formula & space group & method & density of states N(E) averaged over approximately E$_F$ ± 0.4 eV [states/eV per atom] & maximum atom-resolved spin moment [μ_B] \\
\hline
intermetallic MnCo & Pmma, No. 51 & optB88-vdW & 1.113 & 0.856 \\